DFT results

We ran HSE06 hybrid DFT on Y₅Ge₄ [C2/m] and found that its E_form is -0.92 eV/atom.
When Sn2TiO4 [P42/mbc] is calculated with vdW-DF-C09, the E_form is -2.23 eV/atom.